At the transition-state theory on rev-vdW-DF2//r2SCAN+rVV10 level, HfCl4 adsorbed on a full inhibitor layer of aniline (bound by aniline → C6H6N* + ½ H2; 3.4 per nm²) on W-terminated WC(0001), bare (0.88 nm² periodic slab model) (remark: not checked against measurements; the layer has a lower form; with estimated vibrations) shows a molecular desorption activation energy from the local Arrhenius slope at 250 °C of 0.69 eV, a log10(k_des/s⁻¹) for molecular desorption at 150 °C of 9.3, a log10(k_des/s⁻¹) for molecular desorption at 250 °C of 10.9 and a log10(k_des/s⁻¹) for molecular desorption at 350 °C of 12.0.

At the transition-state theory on rev-vdW-DF2//r2SCAN+rVV10 level, tricarbonyl(trimethylenemethane)ruthenium adsorbed on a full inhibitor layer of acetylacetone (enol) (bound by Hacac + OH* → C5H7O2* + H2O; 2.5 per nm²), less one molecule per cell, on disordered RuO2 layer on Ru(0001), with 3.8 OH per nm² (a model of ruthenium's native oxide) (1.57 nm² cell) (remark: not checked against measurements; its electronic state is in doubt; one patch of a glass that a learned potential made; with estimated vibrations) shows a molecular desorption activation energy from the local Arrhenius slope at 250 °C of 0.68 eV, a log10(k_des/s⁻¹) for molecular desorption at 150 °C of 9.5, a log10(k_des/s⁻¹) for molecular desorption at 250 °C of 11.0 and a log10(k_des/s⁻¹) for molecular desorption at 350 °C of 12.1.

According to transition-state theory on optB88-vdW//r2SCAN+rVV10, (cyclopentadienyl)tris(dimethylamido)hafnium adsorbed on a full inhibitor layer of thiophene (bound by thiophene → C4H3S* + ½ H2; 4.7 per nm²), less one molecule per cell, on clean (111) facet of Cu (1.48 nm² periodic slab model) (remark: not checked against measurements; the inhibitors move aside, over an unknown barrier; with estimated vibrations) has a molecular desorption activation energy from the local Arrhenius slope at 250 °C of 0.80 eV, a log10(k_des/s⁻¹) for molecular desorption at 150 °C of 9.5, a log10(k_des/s⁻¹) for molecular desorption at 250 °C of 11.4 and a log10(k_des/s⁻¹) for molecular desorption at 350 °C of 12.6.

According to transition-state theory on ωB97M-V//r2SCAN+rVV10, tricarbonyl(2,3-dimethylbutadiene)ruthenium adsorbed on amorphous Si₂N₂O surface model with NH₂, OH and NH groups at respective areal densities of 1.7, 3.4 and 3.4 nm⁻² (1.18 nm² periodic slab model) (remark: not checked against measurements; one patch of a glass that a learned potential made; the slab has a lower form) has a molecular desorption activation energy from the local Arrhenius slope at 250 °C of 0.78 eV, a log10(k_des/s⁻¹) for molecular desorption at 150 °C of 9.4, a log10(k_des/s⁻¹) for molecular desorption at 250 °C of 11.2 and a log10(k_des/s⁻¹) for molecular desorption at 350 °C of 12.3.

According to transition-state theory on r2SCAN+rVV10, tricarbonyl(2,3-dimethylbutadiene)ruthenium adsorbed on clean NiSi(010) facet (space group No. 62 in the Pnma setting, shortest lattice vector b) (1.13 nm² periodic slab model) (remark: not checked against measurements; a lower, reacted state exists; includes a rearrangement of the surface; the slab has a lower form) has a molecular desorption activation energy from the local Arrhenius slope at 250 °C of 2.13 eV, a log10(ν_des / s⁻¹) for desorption of the intact molecule at 250 °C of 21.7, a log10(k_des/s⁻¹) for molecular desorption at 150 °C of -3.7, a log10(k_des/s⁻¹) for molecular desorption at 250 °C of 1.2, a log10(k_des/s⁻¹) for molecular desorption at 350 °C of 4.5 and a log10(k_des/s⁻¹) for molecular desorption at 450 °C of 6.8.

At the transition-state theory on r2SCAN+rVV10 level, bis(1-dimethylamino-2-propoxo)copper adsorbed on a full inhibitor layer of (dimethylamino)trimethylsilane (bound by SiMe3(NMe2) + H* → SiC3H9* + C2H7N; 0.7 per nm²) on methylated amorphous SiO₂ with 2.8 Si-CH₃/nm² and 1.4 OH/nm² (model of SiOCH) (1.45 nm² periodic slab model) (remark: not checked against measurements; one patch of a glass that a learned potential made; the slab may have a lower form; with estimated vibrations) shows a molecular desorption activation energy from the local Arrhenius slope at 250 °C of 0.77 eV, a log10(ν_des / s⁻¹) for desorption of the intact molecule at 250 °C of 19.0, a log10(k_des/s⁻¹) for molecular desorption at 150 °C of 9.9, a log10(k_des/s⁻¹) for molecular desorption at 250 °C of 11.6 and a log10(k_des/s⁻¹) for molecular desorption at 350 °C of 12.8.

According to transition-state theory on r2SCAN+rVV10, MoCl5 adsorbed on a full inhibitor layer of phenol (bound by phenol → C6H5O* + ½ H2; 2.7 per nm²), less one molecule per cell, on clean (110) facet of W (1.48 nm² periodic slab model) (remark: not checked against measurements; with estimated vibrations) has a molecular desorption activation energy from the local Arrhenius slope at 400 °C of 4.51 eV, a log10(ν_des / s⁻¹) for desorption of the intact molecule at 400 °C of 18.7, a log10(k_des/s⁻¹) for molecular desorption at 250 °C of -24.8, a log10(k_des/s⁻¹) for molecular desorption at 400 °C of -15.1 and a log10(k_des/s⁻¹) for molecular desorption at 550 °C of -9.0.

According to transition-state theory on r2SCAN+rVV10, H2 adsorbed on amorphous MoO3 with 4.1 OH per nm² (a model of molybdenum's native oxide), carrying the product of O-H* + Ru(EtCp)(NC4H4) → O-Ru(EtCp)* + pyrrole (1.46 nm² periodic slab model) (remark: not checked against measurements; one patch of a glass that a learned potential made; the precursor's own reaction is doubtful) has a molecular desorption activation energy from the local Arrhenius slope at 250 °C of 0.00 eV, a log10(ν_des / s⁻¹) for desorption of the intact molecule at 250 °C of 12.6, a log10(k_des/s⁻¹) for molecular desorption at 150 °C of 12.6, a log10(k_des/s⁻¹) for molecular desorption at 250 °C of 12.6, a log10(k_des/s⁻¹) for molecular desorption at 350 °C of 12.6 and a log10(k_des/s⁻¹) for molecular desorption at 450 °C of 12.5.

According to transition-state theory on optB88-vdW//r2SCAN+rVV10, (1-ethyl-1,4-cyclohexadiene)(ethylbenzene)ruthenium adsorbed on F-terminated amorphous Al₂O₃ (7.2 F nm⁻²) (1.11 nm² periodic slab model) (remark: not checked against measurements; one patch of a glass that a learned potential made; the slab has a lower form) has a molecular desorption activation energy from the local Arrhenius slope at 250 °C of 1.53 eV, a log10(k_des/s⁻¹) for molecular desorption at 150 °C of 0.7, a log10(k_des/s⁻¹) for molecular desorption at 250 °C of 4.2, a log10(k_des/s⁻¹) for molecular desorption at 350 °C of 6.6 and a log10(k_des/s⁻¹) for molecular desorption at 450 °C of 8.3.

At the transition-state theory on r2SCAN+rVV10 level, tetrakis(dimethylamido)hafnium adsorbed on a full inhibitor layer of aniline (bound by aniline + OH* → C6H6N* + H2O; 3.3 per nm²), less one molecule per cell, on hexagonal-phase La₂O₃(0001) hydroxylated to 10.0 OH groups/nm² (1.20 nm² periodic slab model) (remark: not checked against measurements; the slab has a lower form; the surface has many forms, and lower ones may exist; with estimated vibrations) shows a molecular desorption activation energy from the local Arrhenius slope at 250 °C of 0.81 eV, a log10(ν_des / s⁻¹) for desorption of the intact molecule at 250 °C of 19.1, a log10(k_des/s⁻¹) for molecular desorption at 150 °C of 9.4, a log10(k_des/s⁻¹) for molecular desorption at 250 °C of 11.3 and a log10(k_des/s⁻¹) for molecular desorption at 350 °C of 12.5.

At the transition-state theory on ωB97M-V//r2SCAN+rVV10 level, tricarbonyl(trimethylenemethane)ruthenium adsorbed on a full inhibitor layer of aniline (bound by aniline → aniline*; 3.3 per nm²) on F-terminated amorphous HfO₂ (6.7 F nm⁻²) (1.19 nm² periodic slab model) (remark: not checked against measurements; one patch of a glass that a learned potential made; the slab has a lower form; with estimated vibrations) shows a molecular desorption activation energy from the local Arrhenius slope at 250 °C of 0.57 eV, a log10(k_des/s⁻¹) for molecular desorption at 150 °C of 10.7, a log10(k_des/s⁻¹) for molecular desorption at 250 °C of 12.0 and a log10(k_des/s⁻¹) for molecular desorption at 350 °C of 12.9.

At the transition-state theory on optB88-vdW//r2SCAN+rVV10 level, tetrakis(dimethylamido)hafnium adsorbed on a full inhibitor layer of bis(dimethylamino)dimethylsilane (bound by SiMe2(NMe2)2 → SiC4H12N* + C2H6N*; 1.3 per nm²) on bare cubic TaN(100), distorted (1.54 nm² periodic slab model) (remark: not checked against measurements; its electronic state is in doubt; the ideal slab's distortion is peculiar to this cell; with estimated vibrations) shows a molecular desorption activation energy from the local Arrhenius slope at 250 °C of 0.93 eV, a log10(k_des/s⁻¹) for molecular desorption at 150 °C of 8.0, a log10(k_des/s⁻¹) for molecular desorption at 250 °C of 10.2 and a log10(k_des/s⁻¹) for molecular desorption at 350 °C of 11.6.

At the transition-state theory on r2SCAN+rVV10 level, H2O adsorbed on a full inhibitor layer of butanoic acid (bound by nPrCOOH → C4H7O2* + ½ H2; 6.3 per nm²) on clean (0001) facet of Ru (1.57 nm² periodic slab model) (remark: this method missed its lab check on layers' densities and losses; includes a rearrangement of the surface) shows a molecular desorption activation energy from the local Arrhenius slope at 250 °C of 0.84 eV, a log10(ν_des / s⁻¹) for desorption of the intact molecule at 250 °C of 17.3, a log10(k_des/s⁻¹) for molecular desorption at 150 °C of 7.3, a log10(k_des/s⁻¹) for molecular desorption at 250 °C of 9.2, a log10(k_des/s⁻¹) for molecular desorption at 350 °C of 10.5 and a log10(k_des/s⁻¹) for molecular desorption at 450 °C of 11.4.

At the transition-state theory on optB88-vdW//r2SCAN+rVV10 level, HfCl4 adsorbed on a full inhibitor layer of butanethiol (bound by BuSH → C4H9S* + ½ H2; 5.0 per nm²) on Mo(110) surface covered by half a monolayer of oxygen on triply coordinated sites in a (2×1) pattern (1.82 nm² periodic slab model) (remark: not checked against measurements; with estimated vibrations) shows a molecular desorption activation energy from the local Arrhenius slope at 250 °C of 0.53 eV, a log10(k_des/s⁻¹) for molecular desorption at 150 °C of 10.2, a log10(k_des/s⁻¹) for molecular desorption at 250 °C of 11.4 and a log10(k_des/s⁻¹) for molecular desorption at 350 °C of 12.2.

According to transition-state theory on r2SCAN+rVV10, tetrakis(ethylmethylamido)hafnium adsorbed on Si(100)-(2×1), with one Cl on each dimer atom (1.18 nm² cell) (remark: not checked against measurements; an electron probably moves on adsorption; crowded by its periodic images) has a molecular desorption activation energy from the local Arrhenius slope at 250 °C of 0.66 eV, a log10(ν_des / s⁻¹) for desorption of the intact molecule at 250 °C of 19.3, a log10(k_des/s⁻¹) for molecular desorption at 150 °C of 11.4 and a log10(k_des/s⁻¹) for molecular desorption at 250 °C of 12.9.

At the transition-state theory on rev-vdW-DF2//r2SCAN+rVV10 level, Mo(CO)6 adsorbed on a full inhibitor layer of butyltrihydroxysilane (bound by Si(nBu)(OH)3 → SiC4H11O3* + ½ H2; 5.6 per nm²), less one molecule per cell, on pristine (100) surface of TiN (1.78 nm² periodic slab model) (remark: not checked against measurements; its electronic state is in doubt; with estimated vibrations) shows a molecular desorption activation energy from the local Arrhenius slope at 250 °C of 0.39 eV, a log10(k_des/s⁻¹) for molecular desorption at 150 °C of 11.7 and a log10(k_des/s⁻¹) for molecular desorption at 250 °C of 12.6.

At the transition-state theory on rev-vdW-DF2//r2SCAN+rVV10 level, MoF6 adsorbed on Si-OH/Ge-H-terminated Si₀.₅Ge₀.₅(100), every dimer having OH on its Si and H on its Ge, on alternate sides of the row (1.22 nm² periodic slab model) (remark: not checked against measurements; an electron probably moves on adsorption; one random arrangement of the alloy) shows a molecular desorption activation energy from the local Arrhenius slope at 250 °C of 0.84 eV, a log10(k_des/s⁻¹) for molecular desorption at 150 °C of 5.7, a log10(k_des/s⁻¹) for molecular desorption at 250 °C of 7.6, a log10(k_des/s⁻¹) for molecular desorption at 350 °C of 8.9 and a log10(k_des/s⁻¹) for molecular desorption at 450 °C of 9.8.

According to transition-state theory on optB88-vdW//r2SCAN+rVV10, bis(ethylcyclopentadienyl)ruthenium adsorbed on a full inhibitor layer of 1,2-ethanedithiol (bound by ethanedithiol + NH2* → C2H5S2* + NH3; 3.4 per nm²) on a-Si₃N₄ surface bearing 4.3 NH₂ groups and 4.3 NH groups per nm² (1.16 nm² periodic slab model) (remark: not checked against measurements; crowded by its periodic images; one patch of a glass that a learned potential made; the reference layer relaxed to a lower form; the slab has a lower form; with estimated vibrations) has a molecular desorption activation energy from the local Arrhenius slope at 250 °C of 0.85 eV, a log10(k_des/s⁻¹) for molecular desorption at 150 °C of 8.1, a log10(k_des/s⁻¹) for molecular desorption at 250 °C of 10.1 and a log10(k_des/s⁻¹) for molecular desorption at 350 °C of 11.4.

According to transition-state theory on HSE06-D3(BJ)//r2SCAN+rVV10, Mo(CO)6 adsorbed on hydroxylated (0001) surface of wurtzite ZnO with 5.6 bridging OH groups per nm² (1.08 nm² periodic slab model) (remark: not checked against measurements; the polar slab has an unscreened field) has a molecular desorption activation energy from the local Arrhenius slope at 250 °C of 0.51 eV, a log10(k_des/s⁻¹) for molecular desorption at 150 °C of 10.8, a log10(k_des/s⁻¹) for molecular desorption at 250 °C of 12.0 and a log10(k_des/s⁻¹) for molecular desorption at 350 °C of 12.7.

At the transition-state theory on r2SCAN+rVV10 level, MoO2Cl2 adsorbed on Co(0001) with 1 ML of H in fcc hollow sites (0.84 nm² periodic slab model) (remark: not checked against measurements; another reaction may be faster) shows a molecular desorption activation energy from the local Arrhenius slope at 250 °C of 0.35 eV, a log10(ν_des / s⁻¹) for desorption of the intact molecule at 250 °C of 16.2, a log10(k_des/s⁻¹) for molecular desorption at 150 °C of 12.0 and a log10(k_des/s⁻¹) for molecular desorption at 250 °C of 12.8.

According to transition-state theory on r2SCAN+rVV10, bis(acetylacetonato)dioxomolybdenum adsorbed on clean (111) facet of Pt (1.67 nm² periodic slab model) has a molecular desorption activation energy from the local Arrhenius slope at 250 °C of 2.66 eV, a log10(ν_des / s⁻¹) for desorption of the intact molecule at 250 °C of 23.8, a log10(k_des/s⁻¹) for molecular desorption at 150 °C of -7.9, a log10(k_des/s⁻¹) for molecular desorption at 250 °C of -1.8, a log10(k_des/s⁻¹) for molecular desorption at 350 °C of 2.3 and a log10(k_des/s⁻¹) for molecular desorption at 450 °C of 5.2.

At the transition-state theory on rev-vdW-DF2//r2SCAN+rVV10 level, tricarbonyl(trimethylenemethane)ruthenium adsorbed on a full inhibitor layer of aniline (bound by aniline → C6H6N* + ½ H2; 3.0 per nm²), less one molecule per cell, on clean (111) facet of Rh (0.99 nm² periodic slab model) (remark: not checked against measurements; its electronic state is in doubt; r2SCAN+rVV10's magnetism here may be an artefact; with estimated vibrations) shows a molecular desorption activation energy from the local Arrhenius slope at 250 °C of 0.53 eV, a log10(k_des/s⁻¹) for molecular desorption at 150 °C of 11.2 and a log10(k_des/s⁻¹) for molecular desorption at 250 °C of 12.5.